Simulation summary

| Compound | Space group | System | Functional | Result |
|---|---|---|---|---|
| CoNi7B4 | Amm2 | - | SOGGA | density of states within about 0.4 eV of the Fermi energy 0.714 states/eV per atom; near-E_F spin polarization -7.54 %; maximum atom-resolved spin moment 0.530 μB |
| Sc3CoRh2Pt6 | C2/m | - | DFT-r2SCAN | density of states within about 0.4 eV of the Fermi energy 0.639 states/eV per atom; near-E_F spin polarization -9.77 %; maximum atom-resolved spin moment 2.164 μB |
| Ga4As3Bi | Amm2 | Pm order | DFT-PBEsol | density of states within about 0.4 eV of the Fermi energy 0.061 states/eV per atom; total energy with respect to the Amm2-ordered phase 0.000 meV/atom |
| CoGe4 | P3_121 | - | DFT-PBEsol | density of states within about 0.4 eV of the Fermi energy 0.276 states/eV per atom; isotropic shear modulus μ (Hill approximation) 58.09 GPa; modulus of elasticity (Hill average) 147.7 GPa; elastic stiffness constant C11 176.5 GPa; elastic stiffness constant C12 74.28 GPa; elastic stiffness constant C13 62.91 GPa |
| Ta2CrGe3C6 | P3m1 | lattice fixed to that of Ta2TiGe3C6 | DFT-HSE06 | density of states within about 0.4 eV of the Fermi energy 0.166 states/eV per atom; near-E_F spin polarization 12.12 %; maximum atom-resolved spin moment 2.469 μB |
| Al2BiO5 | C2/c | on the lattice of In2BiO5 | DFT-PBEsol | density of states within about 0.4 eV of the Fermi energy 0.350 states/eV per atom |
| La2BiTe | Cmme | - | DFT-PBEsol | density of states within about 0.4 eV of the Fermi energy 0.524 states/eV per atom; isotropic shear modulus μ (Hill approximation) 28.26 GPa; modulus of elasticity (Hill average) 72.78 GPa; Poisson's ratio (Hill) 0.288; longitudinal sound velocity v_l (polycrystalline) 3.553 km/s; polycrystalline transverse sound velocity 1.940 km/s |
| Li2MgY3S6 | C2/m | - | DFT-PBEsol | density of states within about 0.4 eV of the Fermi energy 0.219 states/eV per atom |